First-principles data

compound & symmetry & functional & result & measured \\
\hline
HoO$_3$H$_3$ & P6$_3$/m, No. 176 & r²SCAN shifted to the HSE06 gap & n$_{⊥c}$ (λ = 589 nm) 1.74; refractive index n$_c$ at 589 nm 1.77 & - \\
C$_{14}$H$_{10}$N$_2$O$_2$ & P$\bar{1}$, No. 2 & r²SCAN+rVV10 shifted to the HSE06 gap & refractive index at 589 nm in a direction 37° from the a axis 1.60; n (λ = 589 nm, E at 10° to b) 1.98; refractive index at 589 nm in a direction 54° from the a axis 3.07 & - \\
PaSmSe$_4$ & C2/m, No. 12 & r²SCAN+rVV10 shifted to the HSE06 gap & refractive index at 589 nm nearly normal to the bc plane 2.55; RI at 589 nm (5° from the c axis) 3.15; refractive index along the b axis at 589 nm 3.15 & - \\
BaCa2Te3 & P-3m1 & r²SCAN+rVV10 shifted to the HSE06 gap & n$_{⊥c}$ (λ = 589 nm) 2.59; refractive index n$_c$ at 589 nm 2.62 & - \\
Al$_2$Mg$_2$S$_5$ & P$\bar{3}$m1, No. 164 & r²SCAN+rVV10 shifted to the HSE06 gap & n$_{⊥c}$ (λ = 589 nm) 2.24; refractive index n$_c$ at 589 nm 2.31 & - \\
Mg3UN4 & I4/mmm & r²SCAN shifted to the HSE06 gap & n$_{⊥c}$ (λ = 589 nm) 2.58; refractive index n$_c$ at 589 nm 2.64 & - \\
BaHf(PO4)2 & P-3m1 & r²SCAN shifted to the HSE06 gap & n$_{⊥c}$ (λ = 589 nm) 1.67; refractive index n$_c$ at 589 nm 1.70 & - \\
Zn$_4$LiP$_3$ & R$\bar{3}$m, No. 166 & r²SCAN shifted to the HSE06 gap & n$_{⊥c}$ (λ = 589 nm) 3.77; refractive index n$_c$ at 589 nm 3.78 & - \\
Ag$_3$FeC$_6$N$_6$ & P$\bar{3}$1m, No. 162 & r²SCAN shifted to the HSE06 gap & n$_{⊥c}$ (λ = 589 nm) 1.83; refractive index n$_c$ at 589 nm 2.02 & - \\
ScBi$_3$S$_6$ & R$\bar{3}$, No. 148 & r²SCAN shifted to the HSE06 gap+SOC & n$_{⊥c}$ (λ = 589 nm) 4.37; refractive index n$_c$ at 589 nm 3.96 & - \\
InPO$_4$ & Pnma, No. 62 & r²SCAN shifted to the HSE06 gap & refractive index along the a axis at 589 nm 1.70; refractive index along the b axis at 589 nm 1.73; refractive index n$_c$ at 589 nm 1.71 & InPO4 (orthorhombic, Cmcm): refractive index = 1.608 (least principal value), refractive index = 1.618 (middle principal value) \\
Cs2HfCl5F & I4mm & r²SCAN+rVV10 shifted to the HSE06 gap & n$_{⊥c}$ (λ = 589 nm) 1.74; refractive index n$_c$ at 589 nm 1.70 & - \\
MoZrCeO$_6$ & P4$_2$nm, No. 102 & r²SCAN+U shifted to the HSE06 gap & n$_{⊥c}$ (λ = 589 nm) 2.47; refractive index n$_c$ at 589 nm 3.17 & - \\
C$_2$H$_2$N$_6$ & P2$_1$/c, No. 14 & r²SCAN+rVV10 shifted to the HSE06 gap & refractive index along a* (λ = 589 nm) 1.51; refractive index n$_c$ at 589 nm 2.02; refractive index along the b axis at 589 nm 2.20 & - \\
SnPuK$_2$Br$_8$ & P2/m, No. 10 & r²SCAN+rVV10 shifted to the HSE06 gap & refractive index at 589 nm in a direction 23° from the a axis 1.96; refractive index along the b axis at 589 nm 2.01; RI at 589 nm (24° from the c axis) 2.07 & - \\
CdInAlTeSe3 & P1 & r²SCAN+rVV10 shifted to the HSE06 gap & refractive index at 589 nm in a direction 54° from the a axis 2.80; n (λ = 589 nm, E at 38° to b) 2.85; RI at 589 nm (34° from the c axis) 2.99 & - \\
Al$_2$Bi$_2$K$_2$O$_7$ & P$\bar{3}$m1, No. 164 & r²SCAN shifted to the HSE06 gap & n$_{⊥c}$ (λ = 589 nm) 1.86; refractive index n$_c$ at 589 nm 1.82 & - \\
Bi$_4$O$_5$Br$_2$ & P2$_1$, No. 4 & r²SCAN shifted to the HSE06 gap & refractive index at 589 nm in a direction 29° from the a axis 2.32; refractive index along the b axis at 589 nm 2.39; RI at 589 nm (37° from the c axis) 2.39 & - \\
C$_{14}$H$_{24}$LiP & P$\bar{1}$, No. 2 & r²SCAN+rVV10 shifted to the HSE06 gap & refractive index at 589 nm in a direction 47° from the a axis 1.65; n (λ = 589 nm, E at 45° to b) 1.72; n (λ = 589 nm, E at 51° to b) 1.74 & - \\
LiAgSnBr4 & Imma & r²SCAN+rVV10 shifted to the HSE06 gap & refractive index along the a axis at 589 nm 2.21; refractive index along the b axis at 589 nm 2.21; refractive index n$_c$ at 589 nm 2.22 & - \\
LaICl$_2$ & P2$_1$/m, No. 11 & r²SCAN+rVV10 shifted to the HSE06 gap & refractive index along the a axis at 589 nm 2.07; refractive index along the b axis at 589 nm 2.14; n(589 nm, E ⊥ ab) 2.15 & - \\
CeLi$_2$KSb$_2$ & P$\bar{3}$m1, No. 164 & r²SCAN+rVV10 shifted to the HSE06 gap & n$_{⊥c}$ (λ = 589 nm) 4.26; refractive index n$_c$ at 589 nm 4.27 & - \\
Cs2BaSn2Se4 & C2/m & r²SCAN+rVV10 shifted to the HSE06 gap & RI at 589 nm (28° from the c axis) 2.44; refractive index at 589 nm in a direction 56° from the a axis 2.65; refractive index along the b axis at 589 nm 5.46 & - \\
GeSe & R3m, No. 160 & r²SCAN shifted to the HSE06 gap & n$_{⊥c}$ (λ = 589 nm) 5.27; refractive index n$_c$ at 589 nm 4.20 & GeSe (Pnma): refractive index = 4.25 (at 589 nm) \\